Calculated properties

r2SCAN meta-GGA run on LaBiO3 (#14) finished: formation energy per atom = -2.4 eV atom⁻¹